When orthorhombic MnNi4Al (Cmcm, orthorhombic) is calculated with r2SCAN meta-GGA, the volume per atom is 11.3 A^3/atom.
When triclinic LaSbF8 (P-1, triclinic) is calculated with r2SCAN meta-GGA, the magnetic moment per atom is 0.00 Bohr magnetons per atom.
When Cs2Ta3I6Cl3 (C2/m) is calculated with rev-vdW-DF2, the D_calc is 5.93 g/cc and the E_hull (compound itself excluded from the hull) is 55 meV atom⁻¹.
We ran r2SCAN meta-GGA on Fe2MoGa (Fm-3m) and found that its magnetic moment per atom is 0.00 Bohr magnetons per atom.
We ran r2SCAN+U on eldfellite (NaFe(SO4)2) and found that its D_calc is 3.05 g/cc.
We ran r2SCAN+rVV10 on KNaPrTaO5 (P4/nmm) and found that its bulk modulus B0 is 86 GPa.
We ran r2SCAN meta-GGA on YbBi2Te4 (I41/amd) and found that its calculated VBM–CBM gap is 0.00 eV.
When orthorhombic Na2CoSe2 (Ibam, orthorhombic) is calculated with r2SCAN+rVV10, the bulk modulus B0 is 33 GPa.